1. LuY2Au6 (I4/mmm), (116) surface: r²SCAN surface energy σ 1.22 J/m²
2. cubic Ho4 Sb3 (#220), (310) surface: r²SCAN+rVV10 surface energy σ 1.19 J/m²